{"formula": "Be4SeTe3", "sg": "P-4m2", "case": "at 4 GPa", "xc": "DFT-LDA", "calculated smallest direct gap [eV]": 1.555}
{"formula": "BaAg2Se2", "sg": "I4/mmm, #139", "xc": "GLLB-SC", "calculated smallest direct gap [eV]": 1.737}
{"formula": "Li3YSc2S3Te3", "sg": "P31m", "xc": "HSE06 hybrid DFT", "calculated smallest direct gap [eV]": 2.529}
{"formula": "Sr2SnI6", "sg": "C2/m, #12", "xc": "HSE06 hybrid DFT", "calculated smallest direct gap [eV]": 3.186}
{"formula": "SnSi3", "sg": "P-4m2, #115", "case": "uniaxial [100] strain of +3%", "xc": "WC", "remark": "doubtful: the gap is so narrow that the bands may be crossed or inverted", "calculated smallest direct gap [eV]": 0.158}
{"formula": "RbBiSTe", "sg": "R3m, #160", "xc": "vdW-DF3-opt2", "calculated smallest direct gap [eV]": 1.358}
{"formula": "thallium hexafluoroantimonate (TlSbF6)", "sg": "R-3m, #166", "case": "under +4.5% shear between [1-100] and [11-20]", "xc": "r2SCAN meta-GGA", "calculated smallest direct gap [eV]": 5.126}
{"formula": "RbSnGaF6", "sg": "P1, #1", "xc": "r2SCAN meta-GGA", "remark": "doubtful", "calculated smallest direct gap [eV]": 5.269}